DFT results

1. corundum (aluminum(III) oxide), nearest-neighbor C(Al)–Si(Al) pair, most stable geometry for each charge state: r2SCAN (remark: not checked against measurements) relaxation volume (charge 0) -3.0 Å³, slope of the formation energy with tensile biaxial strain in the (001) plane (charge 0) 161 meV/%, slope of the formation energy with tensile strain under uniaxial stress along [100] (charge 0) 57 meV/%
2. 4H-carborundum, nearest-neighbor Cᵢ–Fᵢ pair, most stable geometry for each charge state: HSE06 (remark: not checked against measurements) relaxation volume (charge -3, Fermi level at the valence band top) 20.3 Å³, relaxation volume (charge -3, Fermi level at the conduction band bottom) 19.2 Å³, slope of the formation energy with tensile biaxial strain in the (001) plane (charge -3, Fermi level at the valence band top) -484 meV/%, slope of the formation energy with tensile strain under uniaxial stress along [100] (charge -3, Fermi level at the valence band top, minimum over orientations) -276 meV/%, slope of the formation energy with tensile strain under uniaxial stress along [100] (charge -3, Fermi level at the valence band top, maximum over orientations) -22 meV/%
3. diamond-cubic germanium (space group Fd3̄m), nearest-neighbor Bi(Ge)–Hᵢ pair, most stable geometry for each charge state: r2SCAN relaxation volume (charge 0) 19.8 Å³, slope of the formation energy with tensile biaxial strain in the (001) plane (charge 0) -115 meV/%, slope of the formation energy with tensile strain under uniaxial stress along [110] (charge 0, minimum over orientations) -66 meV/%, slope of the formation energy with tensile strain under uniaxial stress along [110] (charge 0, maximum over orientations) -47 meV/%
4. rutile GeO2 (space group P42/mnm), interstitial Ti, in the lowest form on its migration path: PBEsol (remark: not checked against measurements) relaxation volume (charge +2, Fermi level at the valence band top) 27.0 Å³, relaxation volume (charge +2, Fermi level at the conduction band bottom) 43.5 Å³
5. hexagonal gallium mononitride, nearest-neighbor Ca(Ga)–Hᵢ pair, most stable geometry for each charge state: DD-r²SCAN (remark: not checked against measurements) relaxation volume (charge 0) 12.9 Å³, slope of the formation energy with tensile biaxial strain in the (001) plane (charge 0) -288 meV/%, slope of the formation energy with tensile strain under uniaxial stress along [100] (charge 0, minimum over orientations) -103 meV/%, slope of the formation energy with tensile strain under uniaxial stress along [100] (charge 0, maximum over orientations) -94 meV/%
6. zinc-blende gallium monoarsenide, W(Ga) center, most stable geometry for each charge state: HSE06 relaxation volume (charge -1, Fermi level at the valence band top) 2.6 Å³, relaxation volume (charge -1, Fermi level at the conduction band bottom) -16.2 Å³, slope of the formation energy with tensile biaxial strain in the (001) plane (charge -1, Fermi level at the valence band top) -13 meV/%, slope of the formation energy with tensile strain under uniaxial stress along [110] (charge -1, Fermi level at the valence band top) -6 meV/%
7. cubic yttrium sesquioxide (space group Ia3̄), Clᵢ center, in the lowest-energy configuration along its migration path: PBEsol (remark: a rival form or path lies close; not checked against measurements) relaxation volume (charge +1, Fermi level at the valence band top) 18.7 Å³, relaxation volume (charge +1, Fermi level at the conduction band bottom) 22.8 Å³
8. monoclinic hafnium(IV) oxide (space group P2₁/c), nearest-neighbor Nb(Hf)–Oᵢ pair, most stable geometry for each charge state: HSE06 (remark: not checked against measurements) relaxation volume (charge -1, Fermi level at the valence band top) -2.3 Å³, relaxation volume (charge -1, Fermi level at the conduction band bottom) -2.4 Å³, slope of the formation energy with tensile biaxial strain in the (001) plane (charge -1, Fermi level at the valence band top) 86 meV/%, slope of the formation energy with tensile strain under uniaxial stress along [100] (charge -1, Fermi level at the valence band top) 58 meV/%
9. zincite (zinc monoxide), nearest-neighbor Ag(Zn)–S(O) pair, most stable geometry for each charge state: HSE06 (remark: not checked against measurements) relaxation volume (charge +3, Fermi level at the valence band top) 29.4 Å³, relaxation volume (charge +3, Fermi level at the conduction band bottom) 37.2 Å³, slope of the formation energy with tensile biaxial strain in the (001) plane (charge +3, Fermi level at the valence band top) -368 meV/%, slope of the formation energy with tensile strain under uniaxial stress along [100] (charge +3, Fermi level at the valence band top, minimum over orientations) -131 meV/%, slope of the formation energy with tensile strain under uniaxial stress along [100] (charge +3, Fermi level at the valence band top, maximum over orientations) -73 meV/%
10. zinc-blende ZnSe (space group F-43m), interstitial Se, in its lowest form at each charge: HSE06 (remark: not checked against measurements) relaxation volume (charge +1, Fermi level at the valence band top) 32.9 Å³, relaxation volume (charge +1, Fermi level at the conduction band bottom) 44.4 Å³, slope of the formation energy with tensile biaxial strain in the (001) plane (charge +1, Fermi level at the valence band top, minimum over orientations) -163 meV/%, slope of the formation energy with tensile biaxial strain in the (001) plane (charge +1, Fermi level at the valence band top, maximum over orientations) -77 meV/%, slope of the formation energy with tensile strain under uniaxial stress along [110] (charge +1, Fermi level at the valence band top, minimum over orientations) -88 meV/%, slope of the formation energy with tensile strain under uniaxial stress along [110] (charge +1, Fermi level at the valence band top, maximum over orientations) -30 meV/%
11. monoclinic ZrO2 (space group P21/c), C on O's site next to La on Zr's site, in its lowest form at each charge: DD-r²SCAN (remark: not checked against measurements) relaxation volume (charge +3, Fermi level at the valence band top) 8.7 Å³, relaxation volume (charge +3, Fermi level at the conduction band bottom) 9.7 Å³, slope of the formation energy with tensile biaxial strain in the (001) plane (charge +3, Fermi level at the valence band top) -276 meV/%, slope of the formation energy with tensile strain under uniaxial stress along [100] (charge +3, Fermi level at the valence band top) 37 meV/%
12. wurtzite aluminium nitride, nearest-neighbor Be(Al)–Zn(Al) pair, most stable geometry for each charge state: HSE06 (remark: the spin is unsure; not checked against measurements) relaxation volume (charge 0) 2.2 Å³, slope of the formation energy with tensile biaxial strain in the (001) plane (charge 0) -57 meV/%, slope of the formation energy with tensile strain under uniaxial stress along [100] (charge 0, minimum over orientations) -21 meV/%, slope of the formation energy with tensile strain under uniaxial stress along [100] (charge 0, maximum over orientations) -18 meV/%
13. rhombohedral LaAlO3 (space group R-3c), Sr on La's site next to Sr on La's site, in its lowest form at each charge: r2SCAN (remark: rough, as the host's stress is far from linear; depends on the cell's size; not checked against measurements) relaxation volume (charge 0) 5.2 Å³, slope of the formation energy with tensile biaxial strain in the (001) plane (charge 0) -34 meV/%, slope of the formation energy with tensile strain under uniaxial stress along [100] (charge 0, minimum over orientations) -38 meV/%, slope of the formation energy with tensile strain under uniaxial stress along [100] (charge 0, maximum over orientations) 15 meV/%
14. HfZrO4 (space group Pc), La on Hf's site next to Y on Hf's site, an ordered alloy, in its lowest form at each charge: r2SCAN (remark: not checked against measurements) relaxation volume (charge 0) 20.5 Å³, slope of the formation energy with tensile biaxial strain in the (001) plane (charge 0) -338 meV/%, slope of the formation energy with tensile strain under uniaxial stress along [100] (charge 0) -129 meV/%
15. zinc-blende gallium monophosphide, Pt(Ga) center, most stable geometry for each charge state: DD-r²SCAN (remark: the spin is unsure; not checked against measurements) relaxation volume (charge -1, Fermi level at the valence band top) -3.0 Å³, relaxation volume (charge -1, Fermi level at the conduction band bottom) -0.1 Å³, slope of the formation energy with tensile biaxial strain in the (001) plane (charge -1, Fermi level at the valence band top, minimum over orientations) -138 meV/%, slope of the formation energy with tensile biaxial strain in the (001) plane (charge -1, Fermi level at the valence band top, maximum over orientations) 98 meV/%, slope of the formation energy with tensile strain under uniaxial stress along [110] (charge -1, Fermi level at the valence band top, minimum over orientations) -68 meV/%, slope of the formation energy with tensile strain under uniaxial stress along [110] (charge -1, Fermi level at the valence band top, maximum over orientations) 48 meV/%
16. low quartz (silicon(IV) oxide), nearest-neighbor C(O)–Mg(Si) pair, most stable geometry for each charge state: r2SCAN (remark: depends on the cell's size; not checked against measurements) relaxation volume (charge +1, Fermi level at the valence band top) -25.2 Å³, relaxation volume (charge +1, Fermi level at the conduction band bottom) -10.3 Å³
17. rock-salt magnesium monoxide, nearest-neighbor Al(Mg)–N(O) pair, most stable geometry for each charge state: r2SCAN (remark: the pair may not be bound; not checked against measurements) relaxation volume (charge +2, Fermi level at the valence band top) 2.6 Å³, relaxation volume (charge +2, Fermi level at the conduction band bottom) 22.2 Å³
18. hexagonal lanthanum sesquioxide (space group P3̄m1), nearest-neighbor F(O)–Hf(La) pair, most stable geometry for each charge state: r2SCAN (remark: not checked against measurements) relaxation volume (charge +1, Fermi level at the valence band top) -2.6 Å³, relaxation volume (charge +1, Fermi level at the conduction band bottom) -2.3 Å³
19. cubic indium monophosphide (space group F4̄3m), nearest-neighbor N(P)–P(In) pair, most stable geometry for each charge state: HSE06 relaxation volume (charge 0) -27.6 Å³, slope of the formation energy with tensile biaxial strain in the (001) plane (charge 0) 111 meV/%, slope of the formation energy with tensile strain under uniaxial stress along [110] (charge 0, minimum over orientations) -11 meV/%, slope of the formation energy with tensile strain under uniaxial stress along [110] (charge 0, maximum over orientations) 121 meV/%
20. zinc-blende cadmium(II) telluride (space group F4̄3m), nearest-neighbor V(Te)–Hᵢ pair, most stable geometry for each charge state: DD-r²SCAN (remark: not checked against measurements) relaxation volume (charge -1, Fermi level at the valence band top) -40.7 Å³, relaxation volume (charge -1, Fermi level at the conduction band bottom) -54.0 Å³, slope of the formation energy with tensile biaxial strain in the (001) plane (charge -1, Fermi level at the valence band top, minimum over orientations) 25 meV/%, slope of the formation energy with tensile biaxial strain in the (001) plane (charge -1, Fermi level at the valence band top, maximum over orientations) 161 meV/%, slope of the formation energy with tensile strain under uniaxial stress along [110] (charge -1, Fermi level at the valence band top, minimum over orientations) 12 meV/%, slope of the formation energy with tensile strain under uniaxial stress along [110] (charge -1, Fermi level at the valence band top, maximum over orientations) 82 meV/%
21. CuAu-I ordered InGaAs₂, Be(Ga) center, ordered alloy, lowest-energy configuration for each charge state: HSE06 (remark: not checked against measurements) relaxation volume (charge -1, Fermi level at the valence band top) -14.5 Å³, relaxation volume (charge -1, Fermi level at the conduction band bottom) -31.2 Å³, slope of the formation energy with tensile biaxial strain in the (001) plane (charge -1, Fermi level at the valence band top) 96 meV/%, slope of the formation energy with tensile strain under uniaxial stress along [100] of the tetragonal cell (charge -1, Fermi level at the valence band top) 47 meV/%
22. sinoite (disilicon dinitride oxide), nearest-neighbor Al(Si)–N(O) pair, most stable geometry for each charge state: DD-r²SCAN (remark: the pair may not be bound; not checked against measurements) relaxation volume (charge -2, Fermi level at the valence band top) 11.7 Å³, relaxation volume (charge -2, Fermi level at the conduction band bottom) -8.6 Å³, slope of the formation energy with tensile biaxial strain in the (001) plane (charge -2, Fermi level at the valence band top) -227 meV/%, slope of the formation energy with tensile strain under uniaxial stress along [100] (charge -2, Fermi level at the valence band top) -158 meV/%